We ran r2SCAN on Tl3LaO6 [P21/m] and found that its shear modulus is 29 GPa and its modulus of elasticity in tension is 82 GPa.

When SrPtCd2 [Cmcm] is calculated with r2SCAN+rVV10, the shear modulus is 24 GPa and the modulus of elasticity in tension is 63 GPa.

When LiAuGa [P63/mmc, #194] is calculated with r2SCAN, the shear modulus is 29 GPa and the modulus of elasticity in tension is 78 GPa.

When aluminium chloride (AlCl3) [Cmcm, #63] is calculated with r2SCAN, the shear modulus is 31 GPa and the modulus of elasticity in tension is 74 GPa.

We ran r2SCAN on InZr4Te8 [R-3m] and found that its shear modulus is 17 GPa and its modulus of elasticity in tension is 38 GPa.

When lithium beryllium silicate (Li2BeSiO4) [Pc, #7] is calculated with r2SCAN, the shear modulus is 79 GPa and the modulus of elasticity in tension is 193 GPa.

We ran r2SCAN on Hf2ZrN4 [I-42d, #122] and found that its shear modulus is 115 GPa and its modulus of elasticity in tension is 291 GPa.

We ran r2SCAN on LaMn6Ge6 [Cmmm, #65] and found that its shear modulus is 55 GPa and its modulus of elasticity in tension is 131 GPa.

When Mn4Fe3Al [Cm, #8] is calculated with r2SCAN, the shear modulus is 60 GPa and the modulus of elasticity in tension is 153 GPa.

When xenotime yttrium orthophosphate is calculated with r2SCAN+rVV10, the shear modulus is 66 GPa and the modulus of elasticity in tension is 173 GPa.

When Cd16MnSi15N32 [P1] is calculated with r2SCAN, the shear modulus is 84 GPa and the modulus of elasticity in tension is 219 GPa.

When ZrNiCd [Cmcm, #63] is calculated with r2SCAN, the shear modulus is 49 GPa and the modulus of elasticity in tension is 128 GPa.

We ran r2SCAN on Sc2Mg [Cmcm, #63] and found that its shear modulus is 26 GPa and its modulus of elasticity in tension is 67 GPa.

When BaSb2S4 [P21/c, #14] is calculated with r2SCAN+rVV10, the shear modulus is 18 GPa and the modulus of elasticity in tension is 45 GPa.

When PtSbTe [P213, #198] is calculated with r2SCAN, the shear modulus is 44 GPa and the modulus of elasticity in tension is 114 GPa.

When Sc8CoNi2 [C2/m, #12] is calculated with r2SCAN, the shear modulus is 32 GPa and the modulus of elasticity in tension is 85 GPa.

When Ca8N5 [F-43m, #216] is calculated with r2SCAN+rVV10, the shear modulus is 25 GPa and the modulus of elasticity in tension is 67 GPa.

We ran r2SCAN on Sc2Zn3Ga3 [Pmmm] and found that its shear modulus is 62 GPa and its modulus of elasticity in tension is 150 GPa.

We ran r2SCAN on Zr2TaOs5B2 [P4/mbm, #127] and found that its shear modulus is 162 GPa and its modulus of elasticity in tension is 411 GPa.

When hafnium indium carbide MAX phase is calculated with PBEsol, the shear modulus is 100 GPa and the modulus of elasticity in tension is 243 GPa.

We ran r2SCAN on ScTa2C3 [C2/m, #12] and found that its shear modulus is 216 GPa and its modulus of elasticity in tension is 514 GPa.

We ran r2SCAN on Cu7Al [Fm-3m, #225] and found that its shear modulus is 56 GPa and its modulus of elasticity in tension is 150 GPa.

We ran r2SCAN on LiAg14In [I4/mmm, #139] and found that its shear modulus is 29 GPa and its modulus of elasticity in tension is 78 GPa.

When LuMoO4 [C2/c] is calculated with r2SCAN+rVV10, the shear modulus is 79 GPa and the modulus of elasticity in tension is 208 GPa.